Crystal & System & Functional & Remark & Activation energy of the reaction from the adsorbed state, from the local Arrhenius slope at 400 °C [eV] & log10 of the forward rate constant from the adsorbed state (s⁻¹) at 400 °C & log10 γ (γ = reaction probability per collision) at 400 °C \\
\hline
amorphous SiO2 with a methylated surface, used as a model of SiOCH, having 2.8 Si-CH3 and 1.4 OH per square nanometer & reaction [C4H9O3P]H* + MoO2Cl2 → [C4H9O3P]MoO2Cl* + HCl at a full inhibitor layer of butylphosphonic acid (bound by BuPO3H2 + OH* → PC4H10O3* + H2O; 0.7 per nm²), surface cell area 1.45 nm², p = 10 Pa & transition-state theory on ωB97M-V//r2SCAN+rVV10 & not checked against measurements; from a constrained structure, not a true saddle; one patch of a glass that a learned potential made; the constraint may raise the top; the slab may have a lower form; with estimated vibrations & 0.65 & 8.4 & -3.1 \\